Fr$_2$AsOCl$_4$F (I4mm); r2SCAN+D3(BJ) (remark: doubtful: it includes the strain energy of another functional's geometry); mixing enthalpy with respect to I4mm Fr$_2$AsOF$_5$ and I4mm Fr$_2$AsOCl$_5$: 6.992 meV/atom
Fr$_2$AsOClF$_4$ (I4mm); HSE (remark: doubtful: it includes the strain energy of another functional's geometry); mixing enthalpy with respect to I4mm Fr$_2$AsOF$_5$ and I4mm Fr$_2$AsOCl$_5$: 27.18 meV/atom
Fr$_2$AsOCl$_3$F$_2$ (Cm); HSE (remark: doubtful: it includes the strain energy of another functional's geometry); mixing enthalpy with respect to I4mm Fr$_2$AsOF$_5$ and I4mm Fr$_2$AsOCl$_5$: 10.55 meV/atom